First-principles data

At the r2SCAN level, the barium beryllium manganese oxide Ba3BeMn2O6 (space group C2) shows a calculated energy band gap of 1.8 eV.